Computed values

crystal, case, method, remark, result
low-density a-InGaZnO4 (ρ = 4.75 g/cm³), "O atom (neighbours In at 2.13 Å (which has 4 O), In at 2.13 Å (5 O), Zn at 2.17 Å (4 O), In at 2.27 Å (5 O); 2.28 Å from the defect) at an O vacancy (charge +2; the missing O was bonded to 3 In and 1 Ga; nearest metals In at 2.4 Å, In at 2.6 Å, Ga at 2.7 Å, In at 3.0 Å and Zn at 3.6 Å)", LAK ΔSCF on r2SCAN geometries, "not checked against measurements; a learned potential made the glass; the structure isn't a minimum in HSE06; includes a lasting rearrangement of the glass; without the cell's charged background, about 0.2 eV higher per unit of positive charge", core-level O 1s binding-energy shift (relative to its element's mean in the defect-free film) 0.27 eV
"surface of dried amorphous SiO2, with exposed Si atoms under strain and 1.4 free OH per square nanometre", "O atom (bonded to O and Si of the surface) of adsorbed atomic O, surface concentration Γ = 0.69 nm⁻²", HSE06 ΔSCF on r2SCAN+rVV10 geometries, "not checked against measurements; one small patch, and a learned potential made the glass; the surface is metastable, as it has a lower form; a bond of the surface opens; less sure, as electrons probably drifted into a level that the hole pulls down", core-level O 1s binding-energy shift (relative to O bonded to 2 H in gaseous H2O) -0.32 eV